Calculated properties

WCo$_7$ in Fm$\bar{3}$m, (001) plane strained biaxially by +2%, remaining dimensions unchanged
functional: DFT-LDA
net magnetic moment μ: 0.91 μB/atom

TiRu3Al5 in Imm2, at 5 GPa
functional: PET-OMat-S (machine-learned potential)
volume: 16.4 Å³ per atom

ZrPtSSe$_3$ in Cm
functional: M06
optical absorption threshold at 10 per micron: 2.690 eV
R at 589 nm: 31.41 %
refractive index at 589 nm: 3.550
extinction coefficient at 589 nm: 0.000
refractive index at 193 nm: 2.485
extinction coefficient at 193 nm: 1.794

Hf$_2$W$_3$Ni in C2, 8 GPa
functional: HSE12s
calculated band-gap energy: 0.00 eV

Cs$_2$AuSb in Cmcm
functional: PET-OMat-S (machine-learned potential)
formation enthalpy: -0.53 eV/atom

SnSi$_4$CGe$_4$ in I$\bar{4}$m2
functional: SevenNet-l3i5 (machine-learned potential)
volume: 20.6 Å³ per atom

Ta5Pd in P4/mmm
functional: EAM (force field)
remark: without LO-TO splitting
highest optical phonon frequency at Γ: 153 cm⁻¹

hcp Ru in P63/mmc, +1.12% shear strain between [1-100] and [0001]
functional: EAM (force field)
elastic strain energy: 1.055 meV/atom
shearing stress (τ): 2.224 GPa

CsKLaBiTe$_4$ in P2/m
functional: sX-LDA
calculated band-gap energy: 1.63 eV

NbNiMo$_4$ in Cmmm
functional: GGA-PBEsol
electronic density of states near the Fermi level (within about 0.2 eV): 1.151 states/eV per atom
Voigt–Reuss–Hill shear modulus: 76.95 GPa
E$_{Hill}$: 208.4 GPa
ν$_H$: 0.354
polycrystalline P-wave velocity: 5.869 km s⁻¹
transverse elastic wave velocity in the polycrystal: 2.790 km s⁻¹

Sr3GeO5 in P-43m
functional: HSE06 hybrid DFT
formation enthalpy: -2.60 eV/atom

6H-ZnS in P63mc, -1.5% uniaxial strain along [11-20]
functional: HSE06 hybrid DFT
remark: doubtful: the cell may not be fully relaxed
calculated min. direct gap: 3.302 eV
elastic strain energy: 1.737 meV/atom
uniaxial stress σ (positive in tension): -1.438 GPa
observed: unstrained ZnS (6H, P63mc): band gap = 3.84 eV

LiHg$_2$GaSe$_4$ in I$\bar{4}$
functional: GGA-PBEsol
hole conductivity effective mass (directional harmonic mean): 0.227 m_0
Voigt–Reuss–Hill shear modulus: 15.29 GPa
E$_{Hill}$: 41.11 GPa
C$_{11}$: 56.51 GPa
C$_{12}$: 39.27 GPa

Sr$_3$V$_2$Se$_7$ in I4/mmm, 4.5 GPa
functional: GGA-PBEsol
relative change in volume ΔV/V$_0$: -6.680 %

NbMoCu$_2$Al$_4$ in C222
functional: GGA-PBEsol
remark: doubtful: it relaxed to a cell whose proportions differ from the given one's by over 8%
electronic density of states near the Fermi level (within about 0.4 eV): 0.625 states/eV per atom
energy difference ΔE with respect to the P$\bar{4}$m2 ordered configuration: -2.845 meV/atom

MnFe$_8$Ni$_3$ in Pmmm
functional: HSE06 hybrid DFT
remark: doubtful
volume: 12.5 Å³ per atom

BaScIn$_2$O$_6$ in R$\bar{3}$
functional: GGA-PBEsol
electronic density of states near the Fermi level (within about 0.2 eV): 1.024 states/eV per atom

PtNi3Cu3Al in R3m
functional: rev-vdW-DF2
remark: doubtful: it includes the strain energy of another functional's geometry
formation enthalpy: -0.16 eV/atom

Sb$_4$Se$_3$ in R$\bar{3}$m
functional: MACE-MPA-0 (machine-learned potential)
remark: doubtful: it includes the strain energy of another functional's geometry
formation enthalpy: -0.17 eV/atom

V$_4$Mo$_3$Fe in P4/mmm
functional: SevenNet-0 (machine-learned potential)
lowest optical-branch frequency at the BZ center (negative for an imaginary mode): 40.22 cm⁻¹

3R-CuInO$_2$, under +3.38% shear between [0001] and [11$\bar{2}$0]
functional: GGA-PBEsol
calculated min. direct gap: 0.697 eV

CoNiCu$_5$ in Cm
functional: PET-OMat-S (machine-learned potential)
Voigt–Reuss–Hill shear modulus: 61.92 GPa
E$_{Hill}$: 164.4 GPa
ν$_H$: 0.328
polycrystalline P-wave velocity: 5.183 km s⁻¹
transverse elastic wave velocity in the polycrystal: 2.624 km s⁻¹
elastic Debye temperature θ$_D$: 388.1 K

CuNi in Pmma
functional: HSE06 hybrid DFT
calculated band-gap energy: 0.00 eV

FePtNi2Si5 in Imm2
functional: DFT-LDA
electronic density of states near the Fermi level (within about 0.2 eV): 0.514 states/eV per atom